DFT results

Zn5Ag (P4/mmm); LDA; bulk modulus B_0 125 GPa